Within r2SCAN-L, the Ni2HfGe2(100) surface in P4/nmm (7.5 Å film) is found to have a work function of 4.27 eV.

ordered Cd0.4Hg0.6S0.4Te0.6 in R3m was studied in Stillinger-Weber (force field), where its polycrystalline shear modulus in the Voigt-Reuss-Hill approximation equals 19.15 GPa, its VRH-averaged elastic modulus E equals 50.71 GPa, its elastic modulus C11 equals 73.56 GPa, its elastic modulus C12 equals 34.61 GPa, its elastic modulus C13 equals 33.37 GPa and its elastic modulus C33 equals 83.07 GPa.

the Sc3SeS2(100) surface in Immm (7.4 Å film) was studied in r2SCAN meta-GGA, where its surface energy equals 1.04 J/m2.

ordered InP0.5Sb0.5 in I-42d was studied in HSE06 hybrid DFT, where its volume per atom equals 30.0 A^3/atom.

Within HSE06 hybrid DFT, the Ta2Mo2C3(001) surface in C2/m (15.6 Å film) is found to have a work function of 3.89 eV.

Within r2SCAN+SOC, substitutional germanium on the iridium site (Ge_Ir) in A15 Nb3Ir (1 in 8) is found to have a near-Fermi-level density of states (DOS, window half-width ≈ 0.4 eV) of 0.698 states/eV per atom.

Within HSE06 hybrid DFT, InAl5P2Sb4 in Cm is found to have a lattice parameter along the a axis of 18.50 Å, a cell length b of 4.234 Å, a unit cell dimension c of 8.505 Å and a β (conventional cell) of 103.6 deg.

the Fe4CoPt3(100) surface in I4/mmm (3.8 Å film) was studied in r2SCAN meta-GGA (remark: doubtful), where its near-E_F spin polarization equals -63.31 %.

A sheet of GaCl3 was studied in DFT (PBEsol), where its ionization potential (IP) equals 7.88 eV.

Within DFT (PBEsol), substitutional thallium on the aluminum site (Tl_Al) (site 2 of 4) in ScHf3Al8 in Cm (1 in 24) is found to have a ΔE_sub of 1.58 eV.

BaAlSnH in P3m1 was studied in r2SCAN meta-GGA, where its theoretical min. direct gap equals 1.414 eV.

Within HSE06 hybrid DFT, Sr2Ir3AgGe4 in C222 is found to have a near-Fermi-level density of states (DOS, window half-width ≈ 0.4 eV) of 0.491 states/eV per atom.